Computed values

rev-vdW-DF2 run on CaH4ZnO4, sheet (remark: doubtful) finished: directionally averaged hole effective mass (harmonic mean) = 1.259 m_e
DFT (LDA) run on silicon diphosphate (P63/m), ε_biax = +2% in the (0001) plane, all other strains zero (remark: doubtful) finished: directionally averaged hole effective mass (harmonic mean) = 1.753 m_e
DFT-PBE run on Al2CTe (R3m) (remark: doubtful: the gap is so narrow that the bands may be inverted) finished: directionally averaged hole effective mass (harmonic mean) = 0.276 m_e
WC run on ScInGa2S6 (R3) finished: directionally averaged hole effective mass (harmonic mean) = 0.895 m_e
LAK run on Pb5CdSe6 (C2/m) finished: directionally averaged hole effective mass (harmonic mean) = 0.380 m_e
DFT-PBE run on PtP2SnSe6 (C2), uniaxial [001] strain of +0.5% finished: directionally averaged hole effective mass (harmonic mean) = 1.991 m_e
DFT-PBEsol run on SrY2Ta2O9 (I4/mmm), at 4 GPa finished: directionally averaged hole effective mass (harmonic mean) = 1.508 m_e
DFT-PBEsol run on TaVMoO8 (Cm), pressurized to 5 GPa finished: directionally averaged hole effective mass (harmonic mean) = 2.151 m_e
rev-vdW-DF2 run on W2Mo2Se5Te3 (P3m1), uniaxial [11-20] strain of -1% (remark: doubtful: the gap is so narrow that the bands may be inverted) finished: directionally averaged hole effective mass (harmonic mean) = 1.571 m_e
DFT-PBE run on YIn2Ga9N12 (P1), -3% biaxial strain parallel to (010) finished: directionally averaged hole effective mass (harmonic mean) = 0.524 m_e, elastic strain energy = 21.01 meV atom⁻¹, average in-plane normal stress (+ tensile, − compressive) = -8.872 GPa
DFT-PBE run on MnCoF4 (Cmm2), uniaxial [010] strain of -1.6% (remark: doubtful) finished: directionally averaged hole effective mass (harmonic mean) = 7.135 m_e
PBE+D3(BJ) run on Cd2SeSO8 (Amm2), +1.6% biaxial strain parallel to (001) finished: directionally averaged hole effective mass (harmonic mean) = 1.861 m_e, elastic strain energy = 2.800 meV atom⁻¹, average in-plane normal stress (+ tensile, − compressive) = 1.948 GPa